* La2YC3O9F3 (space group Amm2): GGA-PBEsol (remark: doubtful: the cell and its end members may not have kept one structure) enthalpy of mixing ΔH_mix from the P6̄2m end members LaCO₃F and YCO₃F 6.407 meV/atom